Simulation summary

N12 predicts that Hf2WAl3 intermetallic in R-3m has a formation enthalpy of -0.35 eV per atom.
r2SCAN gives Co6LiZnGa4 intermetallic in I4/mmm a formation enthalpy of -0.05 eV per atom.